First-principles data

Task: estimate the DFT (PBEsol) result for InSn2Bi [I-42d].
Answer: G 14 GPa and Young's modulus 37 GPa

Q: What does r2SCAN meta-GGA give for CaCu5-type ThNi5?
A: The elongation ratio of the Wulff shape is 1.16, the ECS flatness is 1, the percentage area of the main crystallographic form in the equilibrium habit is 29 %, the Wulff-averaged surface energy is 2.136 J/m², the formation energy at a particle size of 5 nm is -0.136 eV atom⁻¹ and the sphericity of the Wulff shape is 0.97.